Computed values

tetragonal Cu₃Be in P4/mmm; RPBE; S adsorption energy (RPBE) -1.638 eV
tetragonal ScNb₂Al₄(1 1 0) slab in I4/mmm; r2SCAN meta-GGA; surface formation energy 1.9 J/m^2
tetragonal FeIr₄ in I4/m; r2SCAN meta-GGA; theoretical energy band gap 0.0 eV
Cu4Al in P213, (210) surface; r2SCAN meta-GGA; electron work function 4.5 eV
ZnBeGe2N4 in I-4; HSE06 with spin-orbit coupling where it matters, at 300 K; HSE06 hole DOS mass 1.89 m₀
In4S3 in Pnnm; r2SCAN+rVV10; rigidity modulus 20 GPa; elastic modulus (E) 50 GPa
orthorhombic Hf₂ZnN in Cmcm, face: (0 1 0); r2SCAN meta-GGA; area-averaged γ of the equilibrium crystal shape (ECS) 1.86 J/m^2; surface area fraction of the dominant form on the equilibrium crystal shape 29 %; flatness of the equilibrium crystal shape 1.13; elongation of the equilibrium morphology 1.02; Wulff shape sphericity Ψ 0.93; nanoparticle formation energy (size 5 nm) -0.869 eV/atom
Sr7Nb6O21 in R-3, interstitial Br; r2SCAN meta-GGA (remark: for that concentration alone); binding energy (BE) of one additional Br atom -1.26 eV